interstitial H in amorphous In-Ga oxide (In:Ga = 1:2); HISS (remark: a learned potential made the glass; leaves out levels buried in the valence band); scatter (standard deviation) over sites of the occupied Kohn-Sham level of H, q = -1 0.21 eV